First-principles data

crystal; symmetry; functional; remark; mixing enthalpy with respect to P-1 BSeS and P-1 BTeS [meV/atom]
B4Te3SeS4; P1; DFT (LDA); doubtful: the cell and its end members may not have kept one structure; 3.653